{"compound": "clean (0001) facet of Ru", "system": "bis(ethylcyclopentadienyl)ruthenium adsorbed on a full inhibitor layer of C6H6 (bound by C6H6 → C6H6*; 2.5 per nm²), A = 1.57 nm² per cell", "method": "r2SCAN+rVV10", "shortest H···H distance between the molecule and an inhibitor [Å]": 2.15, "height of the precursor's Ru relative to the undisturbed layer's topmost non-H atom [Å]": 3.9, "total Bader charge of the adsorbed molecule [e]": -0.01}
{"compound": "bare W(110)", "system": "bis(cyclopentadienyl)dimethylhafnium adsorbed on a full inhibitor layer of acetic acid (bound by AcOH → C2H3O2* + ½ H2; 7.4 per nm²), less one molecule per cell,, 1.48 nm² cell", "method": "r2SCAN+rVV10", "shortest H···H distance between the molecule and an inhibitor [Å]": 2.30, "height of the precursor's Hf relative to the undisturbed layer's topmost non-H atom [Å]": 4.3, "total Bader charge of the adsorbed molecule [e]": 0.00}
{"compound": "bare Cu(111)", "system": "tetrakis(ethylmethylamido)hafnium adsorbed on a full inhibitor layer of butanethiol (bound by BuSH → C4H9S* + ½ H2; 6.1 per nm²), 1.48 nm² cell", "method": "r2SCAN+rVV10", "shortest H···H distance between the molecule and an inhibitor [Å]": 2.29, "height of the precursor's Hf relative to the undisturbed layer's topmost non-H atom [Å]": 4.6, "total Bader charge of the adsorbed molecule [e]": 0.00}
{"compound": "amorphous HfO2 surface with an OH density of 6.7 nm⁻²", "system": "tetrakis(tert-butoxo)hafnium adsorbed on a full inhibitor layer of acetylacetone (enol) (bound by Hacac + OH* → C5H7O2* + H2O; 3.3 per nm²), less one molecule per cell,, A = 1.19 nm² per cell", "method": "r2SCAN+rVV10", "remark": "crowded by its periodic images; one patch of a glass that a learned potential made", "shortest H···H distance between the molecule and an inhibitor [Å]": 2.16, "height of the precursor's Hf relative to the undisturbed layer's topmost non-H atom [Å]": 2.4, "total Bader charge of the adsorbed molecule [e]": 0.00}
{"compound": "amorphous Si3N4, surface groups: 4.3 NH2/nm² + 4.3 NH/nm²", "system": "bis(ethylcyclopentadienyl)ruthenium adsorbed on a full inhibitor layer of acetylacetone (enol) (bound by Hacac + NH2* → C5H7O2* + NH3; 3.4 per nm²), less one molecule per cell,, A = 1.16 nm² per cell", "method": "r2SCAN+rVV10", "remark": "one patch of a glass that a learned potential made; the slab has a lower form", "shortest H···H distance between the molecule and an inhibitor [Å]": 1.98, "height of the precursor's Ru relative to the undisturbed layer's topmost non-H atom [Å]": 1.5, "total Bader charge of the adsorbed molecule [e]": 0.01}
{"compound": "amorphous SiO2 with 4.1 OH per nm²", "system": "bis(2,4-dimethylpentadienyl)ruthenium adsorbed on a full inhibitor layer of (dimethylamino)trimethylsilane (bound by SiMe3(NMe2) + H* → SiC3H9* + C2H7N; 2.8 per nm²), 1.45 nm² cell", "method": "r2SCAN+rVV10", "remark": "one patch of a glass that a learned potential made; the slab has a lower form", "shortest H···H distance between the molecule and an inhibitor [Å]": 2.30, "height of the precursor's Ru relative to the undisturbed layer's topmost non-H atom [Å]": 2.9, "total Bader charge of the adsorbed molecule [e]": 0.00}
{"compound": "TiN (100), bare", "system": "bis(ethylcyclopentadienyl)ruthenium adsorbed on a full inhibitor layer of trimethoxy(propyl)silane (bound by Si(nPr)(OMe)3 → SiC5H13O2* + CH3O*; 1.7 per nm²), A = 1.78 nm² per cell", "method": "r2SCAN+rVV10", "remark": "its electronic state is in doubt", "shortest H···H distance between the molecule and an inhibitor [Å]": 2.15, "height of the precursor's Ru relative to the undisturbed layer's topmost non-H atom [Å]": 3.3, "total Bader charge of the adsorbed molecule [e]": 0.01}
{"compound": "clean (110) facet of Mo", "system": "bis(cyclopentadienyl)dihydridomolybdenum adsorbed on a full inhibitor layer of acetylacetone (enol) (bound by Hacac → C5H7O2* + ½ H2; 3.3 per nm²), A = 1.54 nm² per cell", "method": "r2SCAN+rVV10", "shortest H···H distance between the molecule and an inhibitor [Å]": 2.19, "height of the precursor's Mo relative to the undisturbed layer's topmost non-H atom [Å]": 3.0, "total Bader charge of the adsorbed molecule [e]": 0.00}
{"compound": "clean C54-TiSi2(001)", "system": "tetrakis(dimethylamido)hafnium adsorbed on a full inhibitor layer of butanethiol (bound by BuSH → C4H9S* + H*; 5.1 per nm²), less one molecule per cell,, A = 1.57 nm² per cell", "method": "r2SCAN+rVV10", "remark": "the slab has a lower form", "shortest H···H distance between the molecule and an inhibitor [Å]": 2.08, "height of the precursor's Hf relative to the undisturbed layer's topmost non-H atom [Å]": 1.8, "total Bader charge of the adsorbed molecule [e]": 0.03}
{"compound": "amorphous Ta2O5 surface with an OH density of 4.7 nm⁻²", "system": "tricarbonyl(trimethylenemethane)ruthenium adsorbed on a full inhibitor layer of (dimethylamino)trimethylsilane (bound by SiMe3(NMe2) + H* → SiC3H9* + C2H7N; 3.9 per nm²), A = 1.27 nm² per cell", "method": "r2SCAN+rVV10", "remark": "one patch of a glass that a learned potential made; the slab has a lower form", "shortest H···H distance between the molecule and an inhibitor [Å]": 2.28, "height of the precursor's Ru relative to the undisturbed layer's topmost non-H atom [Å]": 1.7, "total Bader charge of the adsorbed molecule [e]": 0.00}